Calculated properties

Q: What does r²SCAN+U give for monoclinic Rb$_{3}$U$_{2}$Ge$_{2}$O$_{11}$ [P2$_{1}$/c]?
A: The μ$_{0M}$ is 0.036 T.

Task: estimate the DFT-r2SCAN result for tetragonal SrLaNb$_{2}$O$_{8}$ [I$\bar{4}$].
Answer: μ$_{0M}$ 0.068 T and spin polarisation P(E$_{F}$) -100 %

Q: What does r²SCAN+U give for triclinic Cs$_{2}$CuPu$_{3}$O$_{12}$ [P$\bar{1}$]?
A: The μ$_{0M}$ is 0.19 T.

Task: estimate the r²SCAN+rVV10 result for MnSbTe [P21/c].
Answer: μ$_{0M}$ 0.59 T and spin polarisation P(E$_{F}$) 71 %

Q: What does r²SCAN+U give for CeZrF7 [P21]?
A: The μ$_{0M}$ is 0.076 T.

Q: What does DFT-r2SCAN give for Mo3Cr13 [Amm2]?
A: The μ$_{0M}$ is 0.007 T and the spin polarisation P(E$_{F}$) is 2 %.

Task: estimate the DFT-r2SCAN result for orthorhombic Co$_{3}$Rh$_{2}$ [Immm].
Answer: μ$_{0M}$ 1.49 T and spin polarisation P(E$_{F}$) -51 %

Task: estimate the DFT-r2SCAN result for rhombohedral NaTl$_{2}$IrO$_{6}$ [R3].
Answer: μ$_{0M}$ 0.18 T and spin polarisation P(E$_{F}$) -90 %

Q: What does r²SCAN+U give for CuHgZnF6 [C2/c]?
A: The μ$_{0M}$ is 0.097 T.

Q: What does DFT-r2SCAN give for Cr4InAlC2 [P-6m2]?
A: The μ$_{0M}$ is 0.056 T and the spin polarisation P(E$_{F}$) is 30 %.

Task: estimate the r²SCAN+U result for NaAgMoCl6 [P-31c].
Answer: μ$_{0M}$ 0.11 T

Q: What does r²SCAN+rVV10 give for rhombohedral Rb$_{4}$NpPu$_{3}$S$_{8}$ [R$\bar{3}$m]?
A: The μ$_{0M}$ is 0.49 T.

Task: estimate the DFT-r2SCAN result for cubic Hf$_{6}$Zn$_{6}$N [Fd$\bar{3}$m].
Answer: μ$_{0M}$ 0.072 T and spin polarisation P(E$_{F}$) 22 %

Task: estimate the DFT-r2SCAN result for triclinic YbRh(CO$_{3}$)$_{2}$ [P$\bar{1}$].
Answer: μ$_{0M}$ 0.10 T and spin polarisation P(E$_{F}$) 100 %

Q: What does r²SCAN+rVV10 give for trigonal NaLiPaCl$_{6}$ [P$\bar{3}$1c]?
A: The μ$_{0M}$ is 0.051 T.

Q: What does DFT-r2SCAN give for tetragonal Ba$_{2}$SrSn$_{2}$ [P4/mbm]?
A: The μ$_{0M}$ is 0.032 T and the spin polarisation P(E$_{F}$) is 40 %.